First-principles data

| crystal | case | functional | remark | shortest bond length W-W [Å] | longest bond length W-W [Å] | bond length W-N (to the adsorbate) [Å] |
|---|---|---|---|---|---|---|
| bare W(110) surface | surface W atom (bonded to 10 W, and to N of the adsorbate; 0.1 Å above the adsorbate-free surface's top heavy atom; one of 2 alike) beside intact adsorbed NH2, adsorption density 0.88 nm⁻² | r²SCAN+rVV10 | at best metastable, as a reacted form is lower | 2.72 | 3.20 | 2.17 |